normal-density amorphous SiO<sub>2</sub> generated by bond switching, reaction Si-O + NH3 → Si-NH2 + H-O of one molecule with one Si-O bond, at one 1.63 Å bond picked for a low transition state, with the attacked Si bonded to 4 O, and the leaving O to 2 Si at an angle of 133° to the bond | r2SCAN+rVV10 (remark: barely checked against measurements; the glass is a bond-switching model; other bonds change too; probably about 0.2 eV too low, to judge by coupled cluster on molecules; includes the molecule's move from another atom, where it may react more easily) | reaction barrier measured from the molecule's most stable state beside the bond: 1.10 eV
amorphous TiO<sub>2</sub> with 4.1 OH/nm², reaction OH* + Hacac → acac* + H2O (Hacac = acetylacetone (enol)), 1.46 nm² cell | ωB97M-V//r2SCAN+rVV10 (remark: r2SCAN+rVV10 missed its lab check on barriers; one patch of a glass that a learned potential made) | energy barrier with respect to the adsorbed state: 0.03 eV | transition-state energy relative to the separated reactants: -1.19 eV
clean Ge(100)-p(2×2) with asymmetric dimers, etch step XeF2(g) → 2 F (each on 1 Ge) + Xe (near the surface, with no covalent bond to it) (XeF2 breaking its Xe-F bond), 1.28 nm² cell | r2SCAN+rVV10 (remark: not checked against measurements; no saddle was found) | activation energy relative to the start of the reaction path: 0.00 eV
otherwise clean Si(001)-2×1, reaction AsH2* → AsH* + H* (decomposition of an adsorbed fragment; the group's H moves to a surface Si atom that is two bonds from its site, and its As atom bonds to a surface Si atom that is two bonds from its site) at the two atoms of one dimer (Si-AsH2 and Si-H), 2.36 nm² cell | rev-vdW-DF2//r2SCAN+rVV10 (remark: r2SCAN+rVV10 missed its lab check on barriers; a bare dimer is flat rather than buckled in some state; a spin crossing wasn't calculated) | barrier height: 0.89 eV
amorphous WO<sub>3</sub> with 4.1 OH/nm² (model of the native oxide on W), reaction HfCp2Me2 → Hf(C5H5)2Me* + Me* (HfCp2Me2 = bis(cyclopentadienyl)dimethylhafnium), 1.46 nm² cell | r2SCAN+rVV10 (remark: this method missed its lab check on barriers; one patch of a glass that a learned potential made) | energy barrier with respect to the adsorbed state: 0.57 eV | transition-state energy relative to the separated reactants: -0.38 eV
amorphous Si<sub>3</sub>N<sub>4</sub>, surface groups: 4.3 NH<sub>2</sub>/nm² + 4.3 NH/nm², reaction CHO2* + H* → H2 + CO2* at a full inhibitor layer of HCOOH (bound by HCOOH + NH2* → CHO2* + NH3; 4.3 per nm²), 1.16 nm² cell | rev-vdW-DF2//r2SCAN+rVV10 (remark: r2SCAN+rVV10 missed its lab check on layers' densities and losses; its edge-sharing tetrahedra may be unusually reactive; one patch of a glass that a learned potential made; the slab has a lower form) | activation energy E<sub>a</sub>: 3.45 eV | E<sub>rxn</sub>, separated final state: 1.89 eV
Cl-terminated Si(001)-(2×1) with one subsurface Ge atom directly below the reaction site, reaction H2(g) + Cl* → H* + HCl(g) (exchange with a surface group; the two bonds swap partners) at a surface Si atom, 2.36 nm² cell | rev-vdW-DF2//r2SCAN+rVV10 (remark: not checked against measurements) | activation energy with respect to the adsorbed reactant: 1.97 eV | transition-state energy relative to the separated reactants: 1.93 eV | barrier for the back reaction of the adsorbed products: 1.29 eV
amorphous SiN:H network in which H makes up 20% of the atoms (Si<sub>44</sub>N<sub>62</sub>H<sub>26</sub> cell), reaction Si-N + H2S → Si-SH + H-N of one molecule with one Si-N bond, at one 1.79 Å bond picked for a low transition state, with the attacked Si bonded to 1 H and 3 N, and the leaving N to 1 H and 2 Si at angles of 119° and 126° to the bond | r2SCAN on r2SCAN+rVV10 geometries (remark: barely checked against measurements; the glass is a bond-switching model; probably about 0.2 eV too low, to judge by coupled cluster on molecules) | reaction barrier measured from the molecule's most stable state beside the bond: 0.41 eV
amorphous HfO2 with 6.7 OH per nm², reaction O-H* + Hf(MeCp)2Me2 → O-Hf(MeCp)2Me* + CH4 (Hf(MeCp)2Me2 = dimethylbis(methylcyclopentadienyl)hafnium) at a full inhibitor layer of bis(dimethylamino)dimethylsilane (bound by SiMe2(NMe2)2 + H* → SiC4H12N* + C2H7N; 1.7 per nm²), 1.19 nm² cell | ωB97M-V//r2SCAN+rVV10 (remark: not checked against measurements; crowded by its periodic images; one patch of a glass that a learned potential made) | energy barrier with respect to the adsorbed state: 1.68 eV
H-covered Ge(001)-2×1, reaction C (second layer) + Ge (top layer) → C (top layer) + Ge (second layer) (direct exchange between the top two layers; the two bonded atoms swap places directly, with no adatom or vacancy to help), 2.56 nm² cell | r2SCAN+rVV10 (remark: not checked against measurements; a structure isn't fully relaxed; the path was followed in a higher electronic state) | barrier height: 2.69 eV | reverse activation energy: 3.61 eV | ΔE‡_overall, largest rise from any state to a subsequent one: 2.69 eV
clean W(110), reaction SiH(NMe2)3 → Si(NMe2)3* + H* (SiH(NMe2)3 = tris(dimethylamino)silane) at a full inhibitor layer of aniline (bound by aniline → C6H6N* + ½ H2; 2.0 per nm²), 1.48 nm² cell | optB88-vdW//r2SCAN+rVV10 (remark: not checked against measurements; its electronic state is in doubt) | energy barrier with respect to the adsorbed state: 0.76 eV
bare WC(0001), ending in W, reaction Ru(EtCp)2 → C14H17Ru* + H* (by C-H scission; Ru(EtCp)2 = bis(ethylcyclopentadienyl)ruthenium), 0.88 nm² cell | optB88-vdW//r2SCAN+rVV10 (remark: r2SCAN+rVV10 missed its lab check on barriers; crowded by its periodic images; the adsorbed molecule has a nearly broken bond) | energy barrier with respect to the adsorbed state: 0.50 eV
bare amorphous InGaZnO4, etch step *ZnCl + HCl(g) → *ZnCl-Cl + H (on 1 O) (HCl splitting its H-Cl bond; once the site has reacted with 1 HCl), at a site with one Zn that starts bonded to O at 1.96, O at 1.97, O at 2.05 and Cl at 2.30 Å, 1.16 nm² cell | RPBE//r2SCAN+rVV10 (remark: not checked against measurements; a barrierless path may exist; one patch of a glass that a learned potential made; the reference surface relaxed to a lower form) | reaction barrier measured from the adsorbed initial state: 0.17 eV | transition-state energy relative to the separated reactants: 0.13 eV | reverse activation energy: 0.57 eV
amorphous phase of HfAl<sub>2</sub>O<sub>5</sub>, reaction Al-O + NH3 → Al-NH2 + H-O of one molecule with one Al-O bond, at one 1.79 Å bond picked as typical, with the attacked Al bonded to 4 O, and the leaving O to 1 Al and 2 Hf at angles of 120° and 128° to the bond | PBE0-D3(BJ) on r2SCAN+rVV10 geometries (remark: barely checked against measurements; a learned potential made the glass; other bonds change too; probably about 0.2 eV too low, to judge by coupled cluster on molecules; the search is unsure in glasses with a metal; includes the molecule's move from another atom, where it may react more easily; the attacked bond doesn't fully break; a higher saddle may lie on the way) | reaction barrier measured from the molecule's most stable state beside the bond: 2.52 eV
(01-12) face of α-AlF<sub>3</sub> after addition of one AlF<sub>3</sub> formula unit, ligand transfer F* + SiHCl(CH3)2 → H* + SiFCl(CH3)2, which hands H to the added Al atom (originally bonded to 5 F), 1.92 nm² cell | r2SCAN+rVV10 (remark: this method missed its lab check on barriers; a lower path may exist; the barrier may be largely the molecule's release from another site) | reaction barrier with respect to the adsorbed reactant: 1.98 eV | transition-state energy relative to the separated reactants: 0.91 eV | E<sub>TS</sub> − E<sub>products</sub>(ads): 1.98 eV | overall barrier height with desorption, max(E<sub>j</sub> − E<sub>i</sub>) for state j after state i: 1.98 eV
GaN(0001), with OH on three in four of the top Ga atoms and H2O on the rest, reaction O-H* + MoO2Cl2 → O-MoO2Cl* + HCl (first ligand exchange), 1.05 nm² cell | rev-vdW-DF2//r2SCAN+rVV10 (remark: r2SCAN+rVV10 missed its lab check on barriers; a higher saddle may lie on the way; a lower path may exist; other bonds change too; the polar slab has an unscreened field) | activation energy with respect to the adsorbed reactant: 1.57 eV | transition-state energy relative to the separated reactants: 0.64 eV | barrier for the back reaction of the adsorbed products: 1.04 eV | overall kinetic barrier for reaction and desorption (largest cumulative climb between any state and a later one): 1.57 eV